formula  symmetry  case  theory  remark  result
Mo(HCl)(NH₂)Cl₄* → Mo(NH₂)Cl₄* + HCl* on the Mo/N-terminated β-Mo₂N(001) surface  -  -  optB88-vdW//rev-vdW-DF2  the same calculation in rev-vdW-DF2 missed its lab check  activation barrier relative to the adsorbed reactant 0.04 eV
anatase TiO₂ supercell of 16 formula units containing 4 P substituted for Ti and 1 Ti vacancy  -  most stable configuration found, fully relaxed cell  r2SCAN+rVV10  this method missed its lab check; the rutile cell can't hold a distortion that may lower it; these methods wrongly put other TiO2 phases below rutile  E_rel (rutile reference) 24.5 meV per formula unit
TiC/Ga₀.₆₇Sc₀.₃₃N/TiC stack in short circuit ((0001)-oriented wurtzite film, C-terminated (111) electrodes)  -  t = 8 cation layers, cation-ordered alloy (minority species in zigzag chains), TiC (B1) strained to lattice-match the film, monodomain state  r2SCAN+rVV10  not checked against measurements; the electrode is strained by up to 6.3%; an electrode reconstructed; an interface reacted  out-of-plane zero-field polarization of the structure at the film center, relative to the layered hexagonal phase 116.5 μC/cm²; electric flux density at the center of the film 117.1 μC/cm²; out-of-plane lattice strain in the center of the film relative to bulk under the same in-plane strain 0.1 %
pristine titanium (0001) substrate  -  C atom (in C3H7Si; bonded to 2 H and Si, and to 3 Ti of the surface; one of 2 alike) of reacted SiMe3Cl (split into C3H7Si (on Ti), 2 × H (on Ti) and Cl (on Ti)), adsorbate coverage of 0.84 per nm²  r2SCAN+rVV10  other products may be lower  shortest C-H bond distance 1.10 Å; longest C-H bond distance 1.15 Å; C–Si bond length 1.94 Å; smallest r(C–Ti) to a substrate atom 2.24 Å; longest C–Ti bond length to the surface 2.41 Å; vertical offset Δz from the highest non-H atom of the pre-adsorption surface 1.7 Å
amorphous In-Zn oxide (In:Zn = 1:1)  -  In atom (with a share of the trapped electrons; neighbours O at 2.19, 2.23, 2.25, 2.36 and 2.62 Å; nearest metal Zn at 2.95 Å; 1.92 Å from the defect) at an O vacancy (charge 0; the missing O was bonded to 1 In and 3 Zn; nearest metals In at 1.9 Å, Zn at 2.0 Å, Zn at 2.3 Å, Zn at 2.4 Å and In at 2.9 Å)  DFT (r2SCAN)  not checked against measurements; a learned potential made the glass; it may ionize in a larger cell; with the core hole its sign may differ  In 1s XPS binding energy shift (initial-state approximation) referenced to the mean of all In sites in the defect-free film 0.28 eV; initial-state chemical shift of the In 1s XPS binding energy from the same atom's defect-free value 0.19 eV
reaction SiH₃N(CH₃)₂* → N(CH₃)₂* + SiH₃* on Si-terminated CoSi₂(111) precovered with 1.8 PF₃ per nm²  -  1.12 nm² surface supercell  harmonic transition-state theory on RPBE//rev-vdW-DF2  a lower path may have been missed; any barrier to entering the layer is left out; may be too fast, as any rise to the separated fragments isn't counted  log10(reaction probability per collision from the gas) at 300 °C, site blocking by the layer ignored -13.0
SiH₄ adsorbed on a silicon-terminated NbSi₂(10-12) slab precovered with 5.2 iodine atoms per nm²  -  1.53 nm² surface supercell  rev-vdW-DF2  this method missed its lab check on clean surfaces; the layer rearranges into a higher form than its reference, and a lower one may exist; an adsorbed state may be short-lived  adsorption energy relative to that on the clean surface (positive = destabilized) 0.50 eV
amorphous In-Ga-Zn-O (In:Ga:Zn = 1:4:1)  -  Ga atom (bonded to 4 O; 3.54 Å from the defect) at an O vacancy with one H 2.6 Å away (charge -1; as H on metal; the missing O was bonded to 1 In and 2 Ga; the metals nearest to the vacant site are Ga at 1.4 Å, In at 1.9 Å, Ga at 2.1 Å, Zn at 3.1 Å and Ga at 3.4 Å)  DFT (r2SCAN)  such values missed their lab check; a learned potential made the glass; metals trap two of the electrons, and in HSE06 such forms are almost never as stable as charge +1  ⁷¹Ga quadrupole coupling C_Q (eQV_zz/h) -18.3 MHz; quadrupole asymmetry parameter η 0.42
acidic Hf–N hydrolysis of HfF₃-NH₂ (oxidized Hf nitride surface cluster) with H₃O⁺(aq)  -  3 extra explicit H2O, [etchant] = 1 M, hydrolysis pathway  ωB97M-V/SMD//B3LYP-D4  this method missed its lab check; the metal has fewer neighbors than in many solids, so may react far more easily than its film; the metal may hold too few waters; ωB97M-V's barriers on metals are below measured ones  Gibbs free energy of activation ΔG‡ at 25 °C for the greatest climb from the reactants or any previously reached minimum 43.3 kJ/mol; lg(k/s⁻¹) per bond from Eyring theory at 25 °C and c(etchant) = 1 mol/L 5.2
clean TiN(100)  -  Zr atom (in Cl3Zr; bonded to 3 Cl, and to N of the surface) of the adsorbed product of the step ZrCl4 → ZrCl3* + Cl*, adsorbate coverage of 0.86 per nm²  r2SCAN on r2SCAN+rVV10 geometries  the product may have lower forms  Q_Bader of Zr (ground state) 1.93 e; final-state Bader charge of Zr, including the core-hole charge 1.56 e; increase in the adsorbate's Bader electron population with the core hole (an overestimate of the charge transfer) 1.26
TaB₂  P6/mmm  vacancy-mediated migration of Ru, on the Ta sublattice, in a pair with one Ta vacancy  DFT (r2SCAN)  -  Bader charge on Ru at the saddle point -0.20 e; Ru magnetic moment at the saddle point 0 Bohr magnetons; transition-state relaxation volume 4.0 Å^3; shortest Ru-B interatomic distance at the saddle point 2.10 Å; shortest Ru-Ta interatomic distance at the saddle point 2.60 Å
wurtzite GaN with 4.17% Fe on the cation sublattice  -  cell and ions relaxed to zero stress, single Ga₄₆Fe₂N₄₈ SQS cell  hybrid DFT (HSE06)  not checked against measurements  κ_⊥ (static, perpendicular to c, fixed strain) 9.44; ε_zz (static, z ∥ c) at constant strain 10.48
α-quartz SiO₂  P3₂21  P_{Si}–C_{O} pair, most stable configuration of each charge state  DFT (r2SCAN)  the supercell may bias an open shell's anisotropy; not checked against measurements  gradient of formation energy against tensile biaxial strain, (001) plane, charge +1, p-type limit (E_F at VBM) 9 meV/%; strain derivative of the defect formation energy for uniaxial stress along [100] (tensile strain positive), charge state +1, E_F at the VBM, minimum over defect orientations -17 meV/%; maximum strain derivative of the defect formation energy over orientations, uniaxial tension along [100], charge state +1, Fermi level at the VBM 25 meV/%
pristine iridium (111) substrate  -  O atom (in C3NiO3; bonded to C; O-C 1.14 Å) of the adsorbed product of the step Ni(CO)4 → Ni(CO)3* + CO*, adsorbate coverage of 0.98 per nm²  PBEsol ΔSCF on r2SCAN+rVV10 geometries  its lab check passed, but had no case like this; the product may have lower forms; a charge-transfer final state, so the main line may lie higher  BE(O 1s) relative to the Fermi edge with single-line experimental calibration 532.54 eV
hydroxylated α-Al₂O₃ (0001) facet with bridge-bonded OH at a surface concentration of 15.3/nm²  -  C atom (bonded to 3 H and N; one of 6 alike) of intact adsorbed Al(NMe2)3, adsorbate coverage of 0.73 per nm²  r2SCAN ΔSCF on r2SCAN+rVV10 geometries  not checked against measurements  E_b(C 1s) − E_b(1s of C bonded to 3 H and N in gaseous Al(NMe2)3) -1.81 eV; initial-state part of the C 1s shift (relative to C bonded to 3 H and N in gaseous Al(NMe2)3) -0.91 eV; final-state (screening) part of the C 1s shift (relative to C bonded to 3 H and N in gaseous Al(NMe2)3) -0.90 eV
rupture of the Si–N linkage of Si(NH₂)F₂–N(SiH₃)₂ (a molecular model of silicon nitride) by H₃PO₄ and H₃O⁺ acting together in water  -  microsolvated by 3 additional H2O, c(preassociated etchant) = 1 mol/L, competing associative path, not the lowest path found  r2SCAN-D4/SMD//B3LYP-D4  this method missed its lab check; rough, as a constrained structure stands in for a saddle; ωB97M-V's Si-N barriers are far below those from measured etch rates  Gibbs free energy of activation ΔG‡ at 25 °C for the greatest climb from the reactants or any previously reached minimum 33.5 kJ/mol
dissociation of adsorbed CH₃CH₂I into adsorbed C₂H₅ and I on Mo(110) with 1.7 preadsorbed ethylbenzene molecules per nm²  -  1.75 nm² cell, PhEt: ethylbenzene  r2SCAN+rVV10//rev-vdW-DF2  the same calculation in rev-vdW-DF2 missed its lab check on clean surfaces' barriers; a structure isn't fully relaxed; the search may have missed a lower arrangement of the layer; any barrier to entering the layer is left out  E_TS relative to the gas-phase reactant -1.31 eV
bixbyite In₂O₃  Ia-3  Crᵢ diffusion, path: the lowest for long-range travel, charge +3  DFT-PBEsol  depends on the cell's size; a rival form or path lies close; not checked against measurements  volume of migration, defined as +∂E_m/∂p 6.5 Å^3
amorphous In-Ga-Zn-O (In:Ga:Zn = 3:2:1)  -  In atom (with a share of the trapped electrons; neighbours O at 2.11, 2.12, 2.21, 2.48 and 2.48 Å; nearest metal In at 3.02 Å; 4.49 Å from the defect) at an O vacancy holding one H (charge -1; as H on metal; the missing O was bonded to 2 In, 1 Ga and 1 Zn; nearest metals Zn at 1.8 Å, Ga at 2.0 Å, In at 2.2 Å, In at 2.6 Å and In at 3.3 Å)  HSE06 ΔSCF on r2SCAN geometries  not checked against measurements; a learned potential made the glass; it may ionize in a larger cell; metals trap two of the electrons, and in HSE06 such forms are almost never as stable as charge +1; includes a lasting rearrangement of the glass; without the cell's charged background, about 0.2 eV higher per unit of positive charge  In 3d BE shift vs. mean In BE of the defect-free film -0.60 eV
amorphous In-Ga-Zn oxide (In:Ga:Zn = 1:2:1)  -  In atom (with a share of the trapped electrons; neighbours O at 2.08, 2.17, 2.29 and 2.38 Å; nearest metal Ga at 2.71 Å; 4.93 Å from the defect) at interstitial H (charge -1; as a hydroxyl; nearest metals Ga at 2.4 Å, Ga at 2.5 Å, In at 3.1 Å, Ga at 3.3 Å and Ga at 3.3 Å)  DFT (r2SCAN)  such values missed their lab check, which had only other elements; a learned potential made the glass; metals trap two of the electrons, and in HSE06 such forms are almost never as stable as charge +1; includes a lasting rearrangement of the glass  ¹¹⁵In quadrupolar coupling constant C_Q -276 MHz; quadrupole asymmetry parameter η 0.62
single Cu adatom on the Al(111) surface alloy with 25 at.% Si in the outermost layer  -  -  transition-state theory on PBEsol with r2SCAN+rVV10's prefactor  not checked against measurements; the adatom is metastable, as it's lower once it enters or rearranges the surface; it's partly embedded in the top layer; the added element's arrangement is assumed; the prefactor is assumed, and may be tenfold off; only a scale, as the barrier is under 3 kT  surface exchange rate per path for the adatom at 250 °C 3.4e+11 s⁻¹; surface exchange rate per path for the adatom at 400 °C 5.9e+11 s⁻¹
hydroxylated (-111) surface of monoclinic HfO₂ with 2.3 terminal and 2.3 bridging OH groups per nm²  -  surface O atom (bonded to Hf, and to Zr of the adsorbate; accepting an H bond from O; level with the adsorbate-free surface's top heavy atom) beside the adsorbed product of the step O-Zr(NMe2)3* + H2O → O-Zr(NMe2)2(OH)* + HNMe2 (earlier: Zr(NMe2)4 binds at O-H and loses NMe2 as HNMe2), adsorbate coverage of 0.76 per nm²  r2SCAN on r2SCAN+rVV10 geometries  the product may have lower forms  Q_Bader of O (ground state) -1.25 e; final-state Bader charge of O, including the core-hole charge -0.76 e
(2×1)-reconstructed Si₀.₅Ge₀.₅(100) surface with one H bonded to each dimer atom and 2.4 HCl per nm² added afterward  -  recoil ejection of Cl from the surface, outward normal impulse on an outermost chlorine atom bound to 1 surface silicon atom, 1.22 nm² simulation cell at 0 K  DFT (r2SCAN)  not checked against measurements  ΔE for removal of neutral Cl to infinity (all atoms frozen) 4.44 eV
HfSiO4  I41/amd  P on Si's site next to Ti on Hf's site, charge 0, C2v symmetry  HSE06 at r2SCAN's lattice  -  ⟨d(P–O)⟩ over 4 O neighbors of the defect P 1.536 Å
SiO₂/GaN stack with interfaces on the polar GaN faces  -  added F atom (bonded to 1 Si at 1.69 Å and 1 Ga at 2.06 Å with an angle of 120°; 1.0 Å into the amorphous SiO2 from the interface at the Ga face (0001) of GaN) at an O vacancy with added 2 F (charge 0; 0.9 Å into the amorphous SiO2 from the interface at the Ga face (0001) of GaN) in a stack  HSE06 ΔSCF  atoms' shifts narrowly missed their lab check; one small model of the interface  F 1s line position on the binding-energy scale (GaN VBM at zero, calibrated to one measured line) 684.58 eV
hydroxylated (010) surface of β-Ga₂O₃ with terminal and bridging OH densities of 5.8 and 5.8 nm⁻², respectively  -  reaction O-GaEt2* + H2O2 → O-GaEt(OEt)* + H2O (oxidant's insertion; following O-H* + GaEt3 → O-GaEt2* + C2H6; the grafted Ga is bonded to one O and one OH of the surface), surface cell area 1.37 nm²  r2SCAN+rVV10  not checked against measurements  binding energy before reaction (negative if bound) -1.21 eV; energy of the separated products relative to the separated reactants -4.34 eV; energy change from the separated reactants to the separated products, at the energetically preferred site found -4.46 eV; energy of reaction from isolated reactants to adsorbed products, before any product desorbs -4.98 eV; ΔE_des of the gaseous product 0.63 eV
amorphous InGaZnO₄ surface with 6.9 OH groups per nm²  -  band of the Si-O stretch of O bonded to Ga and Si (mixed with the Ga-O stretch of O bonded to Ga and Si; one mode per cell) at the reacting site before the step O-H* + O-SiH3* → (O)2SiH2* + H2 (earlier: SiH3(NiPr2) binds at O-H and loses NiPr2 as HNiPr2), 1.2 nm² supercell  DFT-PBEsol  not checked against measurements; one small patch, and a learned potential made the glass; rough, from few k-points  sum of the two in-plane components of the infrared intensity per cell 180 km/mol
amorphous TiSi2O6  -  one Kr atom, at one cell's bottleneck, in a ring of 2 Ti, 4 Si and 6 O atoms, centred 2.2 Å from the nearest atom of the undisturbed glass, closest contact Kr to O 2.73 Å  r2SCAN+rVV10  a learned potential made the glass; bonds of the glass change  hop distance over the barrier 6.9 Å; maximum net displacement of a glass atom in the jump over the barrier 0.4 Å; single-hop migration barrier from the shallower site (coarser settings) 1.89 eV; single-hop migration barrier from the deeper site (coarser settings) 1.94 eV
amorphous In-Ga-Zn-O (In:Ga:Zn = 5:1:6)  -  O atom (neighbours Zn at 1.97 Å (which has 4 O), In at 2.20 Å (3 O), In at 2.23 Å (6 O), In at 2.41 Å (6 O); 2.62 Å from the defect) at an O vacancy (charge 0; the missing O was bonded to 1 In and 2 Zn; nearest metals In at 1.3 Å, Zn at 1.7 Å, Zn at 2.7 Å, Zn at 2.8 Å and Zn at 3.2 Å), 1 eV broadening, energies calibrated against the measured ZnO peak  r2SCAN with half a core hole  not checked against measurements; a learned potential made the glass; includes a lasting rearrangement of the glass  cross section at the 1st of 3 maxima in the O K-edge NEXAFS spectrum 1.31 Mb; σ_peak (O K-edge, 2nd of 3 peaks) 1.02 Mb; O K-edge absorption cross section at the 3rd of 3 peaks 0.41 Mb
(CH₃)₂NNH₂* → CH₃N(CH₂)NH₂* + H* on Ru(0001) already carrying 9.8 × 10¹⁴ O adatoms/cm²  -  1.02 nm² surface supercell  RPBE//rev-vdW-DF2  any barrier to entering the layer is left out  E_TS relative to the gas-phase reactant 0.64 eV
4H-SiC  P6₃mc  point defect Sn_{C}, polytype: 4H, site: C (hexagonal), charge: +1, unpaired electrons: 1  PBEsol (partly with r2SCAN force constants) + T-matrix  not checked against measurements; the defect's scattering is probably a little low; a charged defect's resonance can depend on the cell's size; leaves out scattering by the defect's spin or reorientation; rough, as its electronic state depends on the k-points; sensitive to a small gap between the defect's levels  lowest frequency of resonant phonon scattering, identified from phase shifts, sharp or broad 3.3 THz
Sn–O bond cleavage in Sn(CH₃)(OH)₂-OSn(OH)₂CH₃ (tin-oxo photoresist cluster model) by NH₃ in aqueous solution  -  3 additional explicit water molecules, 1 M etchant, pathway in which the metal first binds the incoming group  LC-ωPBE-D3(BJ)/SMD//B3LYP-D4  this method missed its lab check; the change with temperature is unreliable; the metal has fewer neighbors than in many solids, so may react far more easily than its film; the metal may hold too few waters; ωB97M-V's barriers on metals are below measured ones; forms with a further bridge, which can be much lower, were left out  lg(k/s⁻¹) per bond from Eyring theory at 80 °C and c(etchant) = 1 mol/L 8.8